Simulation summary

| crystal | symmetry | theory | lattice constant a [Å] | lattice constant c [Å] | density [g/cm³] | mean distance to the nearest neighbour [Å] |
|---|---|---|---|---|---|---|
| TaWS4 | P-6m2 | PBE+D3(BJ) | 3.228 | 12.03 | 7.544 | 2.436 |